Crystal & Space group & Theory & Result & measured \\
\hline
YIr$_{2}$Si$_{2}$ & No. 129 & r²SCAN & density 10.61 g/cm³; cohesive energy 6.68 eV/atom; states at Fermi level 0.421 per eV per atom & - \\
Ca2Ir5B2As & P4/mbm & r²SCAN & density 13.40 g/cm³; energy above competing phases 177 meV/atom; cohesive energy 5.99 eV/atom; states at Fermi level 0.26 per eV per atom & - \\
ThCoSi & I41md & r2SCAN+rVV10 & density 9.24 g/cm³; energy above competing phases 62 meV/atom; cohesive energy 6.00 eV/atom; states at Fermi level 0.69 per eV per atom & - \\
ordered PbI$_{0.5}$Br$_{2.5}$ & No. 7 & r2SCAN+rVV10 & density 5.91 g/cm³; energy above competing phases 46 meV/atom; cohesive energy 2.65 eV/atom & - \\
Zr3SnB & Pm-3m & r2SCAN+rVV10 & density 6.76 g/cm³; energy above competing phases 118 meV/atom; cohesive energy 6.11 eV/atom; states at Fermi level 0.49 per eV per atom & - \\
LiZnAlF$_{6}$ & No. 149 & r²SCAN & density 3.70 g/cm³; energy above competing phases 39 meV/atom; cohesive energy 4.57 eV/atom & - \\
Ac$_{2}$SbI$_{2}$ & No. 164 & rev-vdW-DF2 & density 6.49 g/cm³; energy above competing phases -11 meV/atom; states at Fermi level 0.36 per eV per atom & - \\
cubic Zr2C & Fd-3m & r²SCAN & density 6.16 g/cm³; energy above competing phases -3 meV/atom; cohesive energy 7.07 eV/atom; states at Fermi level 0.29 per eV per atom & - \\
SrSn$_{3}$S$_{4}$ & No. 146 & r2SCAN+rVV10 & density 4.50 g/cm³; cohesive energy 4.07 eV/atom & - \\
Ba$_{3}$Ir$_{2}$Ga & No. 162 & r²SCAN & density 7.69 g/cm³; energy above competing phases 6 meV/atom; cohesive energy 4.28 eV/atom; states at Fermi level 0.61 per eV per atom & - \\
barium imide (BaNH) & No. 107 & r2SCAN+rVV10 & density 4.92 g/cm³; energy above competing phases -85 meV/atom; cohesive energy 3.91 eV/atom & - \\
MgMo$_{2}$S$_{7}$ & No. 113 & r2SCAN+rVV10 & density 2.56 g/cm³; energy above competing phases 393 meV/atom; cohesive energy 4.08 eV/atom & - \\
AlPaO$_{4}$ & No. 88 & r²SCAN & density 7.74 g/cm³; energy above competing phases 29 meV/atom; cohesive energy 7.13 eV/atom & - \\
BaSrSb & No. 139 & r2SCAN+rVV10 & density 4.77 g/cm³; energy above competing phases -10 meV/atom; cohesive energy 3.44 eV/atom; states at Fermi level 0.24 per eV per atom & - \\
Th3P4-type trizirconium tetranitride & - & r2SCAN+rVV10 & density 7.10 g/cm³; energy above competing phases 41 meV/atom; cohesive energy 7.14 eV/atom & density = 7.15 g/cm³ (cubic (c-Zr3N4)) \\
LiAgO$_{2}$ & No. 98 & r2SCAN+rVV10 & density 5.34 g/cm³; energy above competing phases 27 meV/atom; cohesive energy 3.51 eV/atom & - \\